Computed values

rVV10 predicts that tetragonal Ba1 O2 Sn1 [P4mm] (using the PbSnO2 cell parameters) has an avg. NN distance rNN of 2.275 angstrom and a mean distance between the barium site and the 4 closest atoms of 2.547 angstrom.

PBE gives hexagonal Y1 Zr1 [P-6m2] a volume of 27.2 Å³/atom.

PBE+U predicts that GdPt3Ge [P4/nmm] has a lattice constant a of 5.750 angstrom and a lattice constant c of 5.709 angstrom.

PBEsol gives cubic Br6 Ce1 Cs3 [Fm-3m] (pressurized to 1.5 GPa) a lattice constant a of 12.03 angstrom, a crystallographic density Dx of 3.884 g/cm³ and an avg. NN distance rNN of 3.143 angstrom.